Calculated properties

Task: estimate the r2SCAN+rVV10 result for YMnIr [Imma].
Answer: shear modulus G 60 GPa and E-modulus 156 GPa